Calculated properties

compound, system, method, remark, electron-impact total ionization cross section (TICS) at 70 eV [Å²], electron-impact total ionization cross section (TICS) at 100 eV [Å²], electron-impact total ionization cross section (TICS) at 200 eV [Å²], electron-impact total ionization cross section (TICS) at 500 eV [Å²], electron-impact total ionization cross section (TICS) at 1000 eV [Å²]
gaseous MoO2(OEt), name: ethoxodioxomolybdenum, binary-encounter-Bethe (BEB) theory on G0W0 levels//ωB97X-D3(BJ), not checked against measurements, 14.9, 14.9, 12.5, 7.62, 4.70
gaseous Ga(OMe)2, name: dimethoxogallium, binary-encounter-Bethe (BEB) theory on G0W0 levels//ωB97X-D3(BJ), not checked against measurements, 12.9, 12.8, 10.7, 6.69, 4.20
gaseous TeH(SiMe3), name: hydrido(trimethylsilyl)tellurium, binary-encounter-Bethe (BEB) theory on G0W0 levels//ωB97X-D3(BJ), not checked against measurements, 19.4, 18.1, 13.5, 7.56, 4.50
gaseous Si(vinyl)F2, name: difluoro(vinyl)silicon, binary-encounter-Bethe (BEB) theory on G0W0 levels//ωB97X-D3(BJ), not checked against measurements, 9.63, 9.70, 8.12, 4.99, 3.09
gaseous GaCl2(OH2), name: aquadichlorogallium, binary-encounter-Bethe (BEB) theory on G0W0 levels//ωB97X-D3(BJ), not checked against measurements, 12.4, 12.0, 9.69, 5.92, 3.69
gaseous GeH(NH2)3, name: triaminogermane, binary-encounter-Bethe (BEB) theory on G0W0 levels//ωB97X-D3(BJ), not checked against measurements, 12.3, 11.9, 9.43, 5.51, 3.33
gaseous GeH2(PH3), name: dihydrido(phosphine)germanium, binary-encounter-Bethe (BEB) theory on G0W0 levels//ωB97X-D3(BJ), not checked against measurements, 10.3, 9.33, 6.71, 3.65, 2.14
gaseous SiMe3(NC4H8), name: trimethyl(pyrrolidino)silane, binary-encounter-Bethe (BEB) theory on G0W0 levels//ωB97X-D3(BJ), not checked against measurements, 26.8, 25.8, 20.1, 11.6, 7.00
gaseous SiMeBr, name: bromo(methyl)silicon, binary-encounter-Bethe (BEB) theory on G0W0 levels//ωB97X-D3(BJ), not checked against measurements, 11.3, 10.5, 7.80, 4.34, 2.57
gaseous AuMe(PH3), name: methyl(phosphine)gold, binary-encounter-Bethe (BEB) theory on G0W0 levels//ωB97X-D3(BJ), not checked against measurements, 15.7, 15.1, 11.8, 6.92, 4.18
gaseous ZrCl3(Me-amd), "name: trichloro(N,N'-dimethylacetamidinato)zirconium", binary-encounter-Bethe (BEB) theory on G0W0 levels//ωB97X-D3(BJ), not checked against measurements, 29.9, 28.9, 22.7, 13.2, 7.95
gaseous toluene, -, binary-encounter-Bethe (BEB) theory on G0W0 levels//ωB97X-D3(BJ), not checked against measurements, 17.3, 16.7, 13.1, 7.61, 4.60